* Pt$_8$Al (I4/mmm, no. 139), (100)-oriented surface, 16.5 Å thick film: SG4 density of states within about 0.2 eV of the Fermi level 1.078 states/eV per atom
* CuCo$_2$Sn$_2$ (Pmma, no. 51): PBEsol density of states within about 0.4 eV of the Fermi level 0.701 states/eV per atom, spin polarisation near the Fermi level -11.74 %, shear modulus (Hill average) 61.91 GPa, Young's modulus (Hill average) 163.5 GPa, largest spin moment on one atom 0.384 μB, Poisson's ratio (Hill average) 0.321
* Zr$_2$CrN$_3$ (Immm, no. 71), (001)-oriented surface, 9.3 Å thick film: HSE06 (remark: doubtful: it includes the strain energy of another functional's geometry) surface energy 2.81 J/m2
* ZrRhZnIn (F$\bar{4}$3m, no. 216), neutral rhodium-site vacancy (VRh), supercell of 32 atoms: LDA density of states within about 0.4 eV of the Fermi level 0.404 states/eV per atom
* W10GeSi5 (C2), Cu substituting for Si (next to 2 Ge and 8 W), 1 in 10: PBEsol density of states within about 0.4 eV of the Fermi level 0.523 states/eV per atom
* Y$_4$Ir$_3$Au (P4/mmm, no. 123): LDA density of states within about 0.4 eV of the Fermi level 0.513 states/eV per atom
* SrCa$_2$Au$_3$ (P4/mmm, no. 123): HISS density of states within about 0.2 eV of the Fermi level 0.599 states/eV per atom
* Ca3In2As4 (C2/m): MS1 electron effective mass 0.31 m_e
* Zr$_2$MoN$_3$ (C2/m, no. 12), (100)-oriented surface, 5.7 Å thick film: HSE06 work function 3.08 eV
* Nb$_5$C$_2$ (P$\bar{1}$, no. 2): HSE06 density of states within about 0.4 eV of the Fermi level 0.452 states/eV per atom
* Ag$_2$HgI$_4$ (P$\bar{4}$2m, no. 111), cadmium-for-mercury substitution (CdHg), 25% Cd doping: HSE06 lattice constant c 6.379 Å, mean distance from the doped site to its 4 nearest neighbours 2.822 Å
* CoPdNi2 (P4/mmm): HSE12s (remark: doubtful: the cells may be in different spin or electronic states, so their differences needn't come from the stated change) magnetic moment 1.00 μB/atom
* Pb5SnS2Te4 (Pm): r2SCAN lattice constant a 7.719 Å, lattice constant b 4.476 Å, lattice constant c 11.08 Å
* BaSr3Pd4Te4 (C2): PBEsol energy of mixing from BaPdTe and SrPdTe in the I41md structure 4.430 meV/atom
* Po (R-3m), (0001) surface, 12.6 Å film: r2SCAN (remark: doubtful) surface energy 0.47 J/m2
* Cu$_2$SiS$_3$ (Fdd2, no. 43), (010)-oriented surface, 5.5 Å thick film: PBEsol work function 5.43 eV
* W$_3$RuIr$_2$ (P4/mmm, no. 123), (101)-oriented surface, 5.4 Å thick film: r2SCAN surface energy 3.08 J/m2
* Y$_2$Ni$_4$ZnAs$_3$ (C222, no. 21), cobalt-for-nickel substitution (CoNi) (site 2 of 3), 1 in every 12 substituted: r2SCAN+rVV10 (remark: doubtful: it includes the strain energy of another functional's geometry) substitution energy 0.34 eV
* MgPdO$_3$ (R$\bar{3}$, no. 148): PBEsol volume 10.5 Å³/atom
* CdZnTe$_2$ (P3m1, no. 156), neutral zinc antisite on the cadmium site (ZnCd), supercell of 36 atoms: HSE06 calculated widest gap near the Fermi level 1.634 eV, calculated gap between filled and empty levels 1.634 eV
* cubic GaP: LDA calculated widest gap near the Fermi level 1.465 eV, calculated gap between filled and empty levels 1.465 eV [measured: band gap = 2.24 eV (sphalerite, 298 K)]
* YRuSi (P4/nmm, no. 129): r2SCAN volume 19.2 Å³/atom
* BaPdAs, (11$\bar{2}$0) thin film, ~9 Å thick, outermost Pd replaced by Ni: PBEsol work function 3.18 eV
* Sn$_4$Ge$_4$Se$_7$S (P1, no. 1): rev-vdW-DF2 formation energy -0.37 eV/atom
* MoRu$_4$Ni$_3$ (Pmm2, no. 25): HSE06 density of states within about 0.4 eV of the Fermi level 0.741 states/eV per atom
* full-Heusler Co$_2$MnGa, arsenic-for-manganese substitution (AsMn), 25% As doping: PBEsol+DMFT largest lasting moment of a d shell in the paramagnet 3.412 μB, largest instantaneous moment of a d shell 3.593 μB
* VWMoGe6 (Fmm2), (100) surface, 9.3 Å film: r2SCAN+rVV10 density of states within about 0.2 eV of the Fermi level 0.555 states/eV per atom, spin polarisation near the Fermi level -2.71 %, largest spin moment on one atom 2.304 μB
* YbPdZn (Pnma, no. 62), (001)-oriented surface, 11.7 Å thick film: PET-OMat-S (machine-learned potential) surface energy 1.21 J/m2
* SnGe$_6$Se$_2$S$_3$Te$_2$ (Imm2, no. 44): PET-OMat-S (machine-learned potential) formation energy -0.18 eV/atom
* Fe4Sb4Se3S (P1): MACE-MPA-0 (machine-learned potential) transverse speed of sound in a polycrystal 3.170 km/s, elastic Debye temperature 401.0 K
* Ta$_2$Nb$_9$ (C2/m, no. 12), neutral niobium-site vacancy (VNb) (site 4 of 5), supercell of 33 atoms: r2SCAN density of states within about 0.4 eV of the Fermi level 1.304 states/eV per atom
* Mg$_5$In (Amm2, no. 38), (100)-oriented surface, 4.8 Å thick film: HSE06 work function 3.71 eV